Computed values

| formula | system | method | remark | total spin magnetization in charge state +1 [Bohr magnetons] | length of the shortest bond formed by the H atom, with C, charge state +1 [angstrom] | atomic charge of H in the intrinsic atomic orbital basis, charge state +1 [e] |
|---|---|---|---|---|---|---|
| H interstitial near the nitrided SiO2/4H-SiC interface on the polar (0001) and (000-1) faces | d = 3.5 Å into a-SiO2 from interface #1, 4H-SiC(0001) (Si face)/SiO2 (nitrided), CN = 1 (to C) for q = +1, CN = 1 (to Si) for q = -1 | hybrid DFT (HSE06) | one site in one model; its depth differs with its charge | 0.00 | 1.082 | 0.22 |